Simulation summary

compound	space group	theory	remark	enthalpy of mixing ΔH_mix from the R-3m end members HfSe2 and HfTe2 [meV per atom]
monoclinic Hf6Te7Se5	No. 6	MACE-MPA-0 (machine-learned potential)	doubtful: it includes the strain energy of another functional's geometry	4.801